First-principles data

| Formula | Case | Functional | Remark | Smallest Co-Al spacing around the Co solute [Å] | Smallest Co-Cu spacing around the Co solute [Å] | on-site moment of the Co solute by Hirshfeld population analysis [Bohr magnetons] | Cobalt solute atomic volume from Voronoi analysis [Å^3] |
|---|---|---|---|---|---|---|---|
| Co substituting for Al at the coincidence interface of Al-terminated θ-CuAl2(001) with two sheets of graphene | preferred site, 1 solute/1.08 nm², 3:20 surface cells, twisted by 15°, graphene strained by 3.5% and -0.4% in plane | r²SCAN+rVV10 | an idealized interface, with no sites tried inside the graphene | 2.43 | 2.54 | 1.40 | 14.1 |